| Compound | Symmetry | Case | Theory | Remark | Result | experiment |
|---|---|---|---|---|---|---|
| B20 NiSi | P213 | - | PBE | - | ρ 6.248 g cm⁻³; average nearest-neighbor distance 2.365 Å; cell parameter a 4.518 Å; minimum distance from Ni to any other atom 2.365 Å | NiSi (Pnma): density = 5.93 g/cm³ |
| hexagonal Zn₃Se₂Te | #186 | - | PET-OMAD-S+D3(BJ) (machine-learned potential) | - | mean atomic volume 23.4 Å³ per atom | - |
| 1T-hafnium(IV) sulfide | #164 | +1.12% shear, axes [1-100] and [0001] | LDA | doubtful | electron band mass 0.53 m_e | - |
| SrAgNiAs2 | I-4m2 | -1% biaxial strain in the (001) plane | PBEsol | - | lattice strain perpendicular to the (001) planes 1.416 % | - |
| tetragonal ordered InP₀.₅As₀.₅ | #115 | +1.5% strain applied along the [001] axis | PBEsol | - | mean transverse normal strain -0.498 % | - |
| GaSb | F-43m | on the lattice of InSb | MACE-MPA-0+D3(BJ) (machine-learned potential) | - | Voigt–Reuss–Hill shear modulus 20.60 GPa; aggregate Young's modulus Y (VRH) 44.49 GPa; elastic modulus C11 37.11 GPa; elastic modulus C12 7.90 GPa; elastic modulus C44 25.95 GPa; polycrystalline Poisson's ratio ν (Hill average) 0.080 | unstrained GaSb (cubic, F-43m): Young's modulus = 76 GPa (298 K); unstrained GaSb (phase not stated): shear modulus = 34.2 GPa (isotropic average); unstrained GaSb (sphalerite, F-43m): Poisson's ratio = 0.3 |
| InGaAlN3 | P3m1 | +3.6% uniaxial strain along [11-20], other dimensions held | PBEsol | - | average nearest-neighbor distance 1.962 Å; shortest Ga–neighbor distance in the first coordination shell 1.938 Å; longest center-to-vertex distance in the Ga coordination polyhedron 2.023 Å | - |
| cubic perovskite cesium cadmium tribromide | - | - | MACE-MPA-0 (machine-learned potential) | - | polycrystalline P-wave velocity 2.966 km/s; v_t (polycrystal) 1.634 km/s; elastic Debye temperature θ_D 164.3 K | - |